Simulation summary

Cu1 Ga2 Te4, slab model of the (101) surface, ~10 Å thick, indexed on the ordered crystal's axes by AM05 -> workfunction 4.92 eV
La3Pt2NiSn3, (10-10) film, about 13 Å thick (on the ordered crystal's own axes), with Y for the outermost La by DFT-PBEsol -> workfunction 3.49 eV
Sr2AuCu [P21/m], (010) surface, 8.9 Å film by r²SCAN+SOC -> workfunction 2.74 eV
Fe1 Mn1 Ni2 (11-20) surface [No. 160], 3.7 Å thick layer by DFT-r2SCAN -> workfunction 3.86 eV
Mn3 Ni2 (110) surface [No. 123], 7.8 Å thick layer by AM05 -> workfunction 4.19 eV
CaIr2SiGe [P4/nmm], (100) surface, 8.3 Å film by DFT-r2SCAN -> workfunction 4.15 eV
BaSrPdGa [R3m], (11-20) surface, 6.7 Å film by rev-vdW-DF2 -> workfunction 2.88 eV
Ag1 Ca2 In1 (001) surface [No. 51], 10.5 Å thick layer by WC -> workfunction 3.36 eV
Co6 Hf1 Si6 (10-11) surface [No. 191], 3.7 Å thick layer by r²SCAN+rVV10 -> workfunction 4.86 eV
Pt3 Te8 (0001) surface [No. 148], 10.8 Å thick layer by DFT-r2SCAN -> workfunction 4.77 eV
ZrTaCoSi2 [I-4m2], (100) surface, 5.7 Å film by HSE12s (remark: doubtful) -> workfunction 4.06 eV
Au6 Mg1 Pd1 (100) surface [No. 139], 8.0 Å thick layer by DFT-PBEsol -> workfunction 4.82 eV
V3 W1 (110) surface [No. 225], 6.4 Å thick layer by DFT-HSE06 -> workfunction 4.99 eV
Pt1 Y5 Zn4 (101) surface [No. 123], 6.9 Å thick layer by DFT-PBEsol -> workfunction 3.44 eV
Fe1 Ge1 Rh2, slab model of the (100) surface, roughly 8 angstroms thick, using the ordered phase's crystallographic axes, outermost iron atoms replaced by cobalt by DFT-HSE06 (remark: doubtful) -> workfunction 4.55 eV
Pt1 Ru2 Sc3 (101) surface [No. 123], 12.2 Å thick layer by HSEsol -> workfunction 3.35 eV